Computed values

| Formula | Space group | Case | Method | Remark | Phonon-limited basal-plane resistivity at 300 K [μΩ cm] | Phonon contribution to the c-axis resistivity at 300 K [μΩ cm] | Electron-phonon coupling constant λ | Electron mean free path at 300 K [nm] |
|---|---|---|---|---|---|---|---|---|
| TiIr2Au | P4/mmm | keeping the TiIr2Cu lattice | PBEsol | - | 11.09 | 14.06 | 0.249 | 9.423 |
| Zr2TiNbN4 | P3m1 | - | r2SCAN | - | 122.5 | 22.40 | 0.653 | 3.369 |
| Zr2SbS | R3m | keeping the Ti2SbS lattice | r2SCAN | - | 18.53 | 17.13 | 0.477 | 6.872 |
| TaTiN2 | P-62m | - | r2SCAN | - | 27.50 | 71.60 | 0.579 | 3.254 |
| Ru2Ga3 | I4/mmm | keeping the Ru2Al3 lattice | r2SCAN | - | 18.03 | 42.35 | 0.423 | 7.225 |
| PdPtSb2 | P-3m1 | - | PBEsol | - | 15.93 | 21.24 | 0.627 | 6.731 |
| ordered Hf0.5Ti0.5Ag | P4mm | - | r2SCAN | - | 16.17 | 26.67 | 0.262 | 7.838 |
| Ta2Nb2CN | P-3m1 | on the lattice of Ta2Mo2CN | PBEsol | - | 16.81 | 13.67 | 0.378 | 8.257 |
| Ir2CuZn5 | I4/mmm | - | r2SCAN | - | 18.54 | 12.78 | 0.402 | 7.733 |
| TaCuAl | I4mm | - | PBEsol | - | 13.47 | 42.60 | 0.348 | 8.606 |
| WNi3 | P63/mmc | keeping the WIr3 lattice | PBEsol | - | 53.28 | 119.6 | 0.465 | 2.873 |
| Ta2Mo | C2/m | - | PBEsol | doubtful: it relaxed to a cell whose proportions differ from the given one's by over 8% | 8.917 | 15.06 | 0.594 | 7.553 |